Calculations on ML SnS (SnS structure) (at +2% strain along the armchair axis with the other axis held, in a form with no polar shift, on the polar form's lattice) with DFT (LDA) (remark: not checked against measurements) yield an energy measured from that of the polar phase of 7.85 meV per 4-atom cell.